Calculated properties

formula & space group & system & experiment & method & remark & result \\
\hline
a single Ni adatom on monolayer 1T-HfS2 & - & - & - & rev-vdW-DF2 & the same calculation in r2SCAN+rVV10 missed its lab check on barriers & E_a for hopping along the fast-diffusion direction 0.943 eV \\
SiH4 adsorbed on Co(0001) & - & - & - & optB88-vdW//rev-vdW-DF2 & the same calculation in rev-vdW-DF2 missed its lab check; some starts fell apart, so it may be short-lived & energy of adsorption (negative = exothermic) -1.65 eV \\
gas-phase reaction [AlFCl2]2 → 2 AlFCl2 & - & - & - & a collision-limit estimate on r2SCAN-D4//PBE0-D3(BJ) & not checked against measurements & log10(k∞,max/s⁻¹) at 200 °C -1.7; log10(k∞,max/s⁻¹) at 300 °C 2.1; log10(k∞,max/s⁻¹) at 400 °C 4.7 \\
Ru & P6₃/mmc, no. 194 & (303̄4) facet, miscut from (101̄1), no reconstruction, short first interlayer spacing on the terrace, lowest-energy step-edge termination (PBEsol), minimum coordination number 7 at Ru & Ru (hcp, P63/mmc): work function = 4.71 eV (298 K) & r2SCAN+rVV10 on rescaled PBEsol geometries & not checked against measurements & vacuum work function 4.88 eV \\
gaseous SeMe(iPr) & - & name: isopropyl(methyl)selenium & - & ωB97M-V without VV10//ωB97X-D3(BJ) & - & magnitude of the dipole moment 1.50 D \\
isolated Cu_ad on Ir(111) with a 1/4 ML O adlayer & - & - & - & r2SCAN+rVV10 & the added element's arrangement is assumed & nearest-neighbor Ir distance at the lowest-energy site 2.50 Å; adatom height at the lowest-energy site, relative to the outermost atom of the clean surface 0.78 Å; Bader partial charge at the energetically preferred site 0.38 e; absolute Hirshfeld spin moment of the adatom at its most stable site 0.00 μB \\
Rh–I pair (neutral atoms, isolated) & - & most stable electronic state found within the spin-unrestricted approach & - & scalar-relativistic r2SCAN & - & total spin squared ⟨S²⟩ at an interatomic distance of 0.8 Å 0.00; total spin squared ⟨S²⟩ at an interatomic distance of 0.9 Å 0.00; total spin squared ⟨S²⟩ at an interatomic distance of 1 Å 0.00; total spin squared ⟨S²⟩ at an interatomic distance of 1.1 Å 0.00; total spin squared ⟨S²⟩ at an interatomic distance of 1.2 Å 0.00; total spin squared ⟨S²⟩ at an interatomic distance of 1.3 Å 2.00 \\
gas-phase dissociative ionization e⁻ + TiCpBr → TiBr⁺ + Cp + 2 e⁻ & - & - & - & CCSD(T)//ωB97X-D3(BJ) & not checked against measurements & thermochemical reaction threshold ΔE(0 K) 11.90 eV \\
single yttrium adatom on suspended monolayer TaS₂ (1H polytype) without defects & - & as-landed position, N_sheet = 48 with PBC & - & rev-vdW-DF2 & - & work function on the side with the atom 4.53 eV \\
ZrO₂ with the monoclinic P21/c structure, Ca acceptors on 3.12% of the cation sublattice, O-site vacancies (1.56%) providing charge compensation & - & epitaxially strained to the (001) plane of the polar phase at -2% biaxial strain, in its own lowest-energy orientation, single Zr₃₁CaO₆₃ SQS & - & PBEsol & not checked against measurements & relative energy with respect to the ferroelectric Pca2_1 film -33.2 meV per formula unit \\
SiHF* dissociation to SiH* + F* on Si-terminated PtSi(011) (cell axes ordered b < a < c) & - & - & - & RPBE//rev-vdW-DF2 & - & forward barrier E_a,fwd, referenced to the adsorbed reactant 0.78 eV \\
Mo(CO)₂* fragmentation step giving Mo(CO)* + CO* on an Mo(321) slab & - & - & - & RPBE//rev-vdW-DF2 & the saddle has no imaginary mode on a rigid slab & forward barrier E_a,fwd, referenced to the adsorbed reactant 0.60 eV \\
asymmetric 26.5° grain boundary (7 -12 4)/(-13 -6 2) (Σ19) in fcc Rh & - & - & - & PBEsol + Landauer transport & the same calculation in r2SCAN missed its lab check & specific resistance 0.423 fΩ m²; average reflection probability R for electrons incident from the (7 1̄2 4) grain 49.2 %; average reflection probability R for electrons incident from the (1̄3 6̄ 2) grain 50.0 %; area-normalized Landauer conductance 1.172 ×10¹⁵ S/m² \\
monoclinic HfO2 & P21/c & La on Hf's site, net spin 3 μB at charge +2 and 2 μB at charge +1 & - & DD-r2SCAN & the same atoms are lower as another defect; the host also self-traps holes; from an extrapolated curve; such barriers missed their lab check, and real ones can be far lower & classical thermal barrier for hole capture from the 1D configuration-coordinate model, starting charge state +1 0.04 eV; E_b (Marcus), hole capture, q = +1 0.06 eV \\
RP-structured Sr₄Ti₃O₁₀ & - & (001) film at -3% biaxial strain, space group Cmce, the ideal Ruddlesden-Popper cell's axes a ≤ b & - & PBEsol & the same calculation in r2SCAN+rVV10 missed its lab check; the Ruddlesden-Popper cell can't hold tilts that may lower it; r2SCAN+rVV10 missed a lab check of how strain shifts anatase's soft mode & ω_soft (E ∥ a) 134 cm-1; soft TO mode frequency for E ∥ b 134 cm-1; soft-mode wavenumber along c 115 cm-1; proportion of the ionic dielectric response along a arising from the soft phonon 0.10; soft-mode dielectric strength normalised to the sum over all polar phonons (E ∥ b) 0.10; soft-mode dielectric strength normalised to the sum over all polar phonons (E ∥ c) 0.20 \\
the third transition state in the aqueous cleavage of the Si-O bond of Si(OH)F2-OSi(OH)3 (a cluster model of SiO2) by HF & - & 3 further explicit waters, etchant at 1 mol/L, associative path; at this point: Si-O breaks & - & ωB97M-V/SMD//B3LYP-D4 & - & Si–O(leaving group) Wiberg bond index 0.24; IAO-derived charge of the silicon center 2.06 e; IAO atomic charge on the departing O atom -0.87 e \\